Computed values

Within rev-vdW-DF2, ordered PbS0.25Se0.25Te0.5 [Pmm2] (remark: doubtful: it includes the strain energy of another functional's geometry) is found to have a heat of formation of -0.5 eV/atom.